Calculated properties

| formula | symmetry | system | theory | remark | formation energy per atom [eV atom⁻¹] | observed |
|---|---|---|---|---|---|---|
| Ag2Cu2Al | R3m | - | PBEsol | - | 0.02 | - |
| rhombohedral ordered InP$_{0.8}$As$_{0.2}$ | R3m, rhombohedral | - | LAK | doubtful: it includes the strain energy of another functional's geometry | -0.43 | - |
| Na2Ge2Se5 | Cmcm | - | PBE+D3(BJ) | doubtful: it includes the strain energy of another functional's geometry | -0.58 | - |
| Hf$_{2}$S$_{5}$SeZr | - | 2D sheet | r²SCAN | doubtful: it includes the strain energy of another functional's geometry | -1.76 | - |
| monoclinic S$_{7}$Sb$_{8}$Se$_{4}$Te | Pm, monoclinic | - | PBE+D3(BJ) | - | -0.31 | - |
| orthorhombic S$_{2}$Se$_{2}$TeZn$_{5}$ | Imm2, orthorhombic | - | PBEsol | - | -0.64 | - |
| wurtzite GaN | P63mc | - | PBE | - | -0.40 | formation enthalpy -37.7 kcal/mol (standard heat of formation extracted from N2 equilibrium pressure curve, equilibrium N2 pressure) |
| monoclinic HfS$_{2}$Se$_{2}$Sn | Pm, monoclinic | 2D sheet, 1L nanosheet | rev-vdW-DF2 | - | -0.85 | - |